CTi (space group Fm-3m, No. 225), oxygen atoms randomly occupying carbon lattice sites, C-site fraction 24%, overall site fraction 12.0/100, no phonons, direction-averaged by LDA + Kubo-Greenwood on PBEsol geometries (remark: not checked against measurements; may be somewhat high, as the method gives the perfect crystal a resistivity too) => ρ_0 57.6 μΩ·cm, specific residual resistivity of the defects ρ_0/c 4.8 μΩ cm per % of sites
TaMoN (space group P4/nmm), r2SCAN structure by GGA-PBEsol (remark: the lattice has imaginary phonons at 295 K in one or more functionals) => areal ballistic conductance for transport normal to the (001) plane 0.215 ×10¹⁵ S/m², areal ballistic conductance for transport normal to the (100) plane 0.748 ×10¹⁵ S/m², areal ballistic conductance for transport normal to the (110) plane 0.654 ×10¹⁵ S/m², areal ballistic conductance for transport normal to the (101) plane 0.699 ×10¹⁵ S/m², areal ballistic conductance for transport normal to the (111) plane 0.637 ×10¹⁵ S/m²
Al3Sc (space group Pm-3m, No. 221), free-standing (111) nanofilm (thickness 1.18 nm), 5-atomic-layer slab, ordered N adsorption on the top side at a coverage of 3.5 × 10¹⁴ atoms/cm², conduction along [1-21] at 300 K by r²SCAN (remark: not checked against measurements) => conductance per unit width in the ballistic limit 4.61 G₀/nm, ballistic conductance per unit cross-sectional area 0.302 ×10¹⁵ S/m², Sharvin conductance per unit area relative to the bulk value 0.538, (σ/τ)/(σ/τ)_bulk at equal constant τ 0.246, ballistic conductance relative to the clean film along the same crystal direction 0.892
amorphous SiO2 surface with an OH density of 4.1 nm⁻², reaction O-H* + Mo(NMe2)4 → O-Mo(NMe2)3* + HNMe2 (Mo(NMe2)4 = tetrakis(dimethylamido)molybdenum) at a full inhibitor layer of acetic acid (bound by AcOH + OH* → C2H3O2* + H2O; 3.4 per nm²), less one molecule per cell,, at a gas pressure of 10 Pa, in a 1.45 nm² simulation cell by transition-state theory on HSE06-D3(BJ)//r2SCAN+rVV10 (remark: not checked against measurements; from a constrained structure, not a true saddle; one patch of a glass that a learned potential made; the slab has a lower form; with estimated vibrations) => E_a(from adsorbed state, 250 °C) in the Arrhenius rate law 0.33 eV, log10 of the first-order rate constant for reaction of the adsorbed species, in s⁻¹, at 250 °C 9.9, log10 k_r (reverse reaction, k_r in s⁻¹) at 250 °C 5.5, log10 of the probability of reaction per gas-surface collision at 250 °C -8.3
N on O's site in amorphous InGaZnO4, at an O site originally bonded to Ga at 1.85 Å, Ga at 1.86 Å, Zn at 2.11 Å by HISS (remark: a learned potential made the glass; not checked against measurements, and a related check on crystals missed; one site in one model; includes a lasting rearrangement of the glass) => transition level (+1/−1) below E_c 1.14 eV, transition level (+1/−1) above E_v 2.13 eV
V3PN (space group Cmcm) by r2SCAN + spin-orbit coupling (remark: not checked against measurements) => areal ballistic conductance for transport normal to the (001) plane 0.699 ×10¹⁵ S/m², areal ballistic conductance for transport normal to the (100) plane 0.716 ×10¹⁵ S/m², areal ballistic conductance for transport normal to the (010) plane 0.509 ×10¹⁵ S/m², areal ballistic conductance for transport normal to the (110) plane 0.693 ×10¹⁵ S/m², areal ballistic conductance for transport normal to the (101) plane 0.722 ×10¹⁵ S/m², areal ballistic conductance for transport normal to the (011) plane 0.642 ×10¹⁵ S/m²
ZrO2 (polar orthorhombic Pca2₁) doped with Mg on 6.25% of the cation sublattice and charge-balanced by vacancies on 3.12% of O sites, zero stress, single Zr30Mg2O62 SQS cell, homogeneous polarization switching with polar and spacer layers interchanged by r²SCAN (remark: the same calculation in r2SCAN+rVV10 missed its lab check; real films switch at far lower fields) => E_c (intrinsic, max. path slope, forward) 5.9 MV/cm, intrinsic coercive field from max. dE/dP along the path, backward switching 2.5 MV/cm
Al(111) with 0.9×10¹⁴ F/cm² on its terrace, etch step *AlF + *F → AlF2(g) (the Al is an adatom, and takes F from the terrace), lateral cell area of 1.10 nm² by RPBE//r2SCAN+rVV10 (remark: not checked against measurements; the initial surface has a lower form; the open-shell product is less sure) => ΔE_rxn including desorption of the products 1.03 eV
an adlayer of NO on Hf/N-terminated HfN(100), 1.03 nm² cell by rev-vdW-DF2 (remark: the surface itself rearranges; the program warned about an electronic state; may be far too high, as forms that rebuild the surface were set aside) => Φ(θ = 8.8 nm⁻²) 6.49 eV, average QTAIM (Bader) charge per adsorbate at 8.8 nm⁻² -0.90 e
NH2* dissociation to NH* and H* on the Mo/N termination of β-Mo2N(001) by rev-vdW-DF2 => breaking N-H bond distance at the TS 1.34 Å, magnitude of the imaginary vibrational wavenumber at the saddle point, slab kept rigid 1089 1/cm, q_ads(TS), net Bader charge -0.77 e, ZPE correction to the forward barrier -0.17 eV
NV2 (space group P-31m, No. 162), cobalt interstitial by optB86b-vdW on r2SCAN geometries (remark: not checked against measurements) => solution energy of Co relative to bulk Co 3.17 eV
Ir–F bond scission in IrF* to give Ir* and F* on C-modified Ir(111) (3.9 C adatoms per nm²), simulation cell of 1.03 nm² in the surface plane by harmonic transition-state theory on rev-vdW-DF2 (remark: this method missed its lab check on clean surfaces' barriers; the saddle has no imaginary mode on a rigid slab; the layer rearranges into a higher form than its reference, and a lower one may exist; the search may have missed a lower arrangement of the layer) => log10(k_1/s⁻¹), forward step, T = 200 °C -6.1, log10(k_1/s⁻¹), forward step, T = 300 °C -3.0, log10(k_1/s⁻¹), forward step, T = 400 °C -0.7, log10 of the reverse rate coefficient in s⁻¹ per surface site at 300 °C, for unit coverages of the reacting species 9.3